Crystal & System & Functional & Remark & Adsorption energy (negative if bound) [eV] \\
\hline
GaMe3 adsorbed on bare rutile GeO2(110) & coverage 0.93 per nm², intact & r²SCAN+rVV10 & not checked against measurements; depends on the slab's thickness; at best metastable, as a reacted form is lower in r2SCAN+rVV10 & -0.99 \\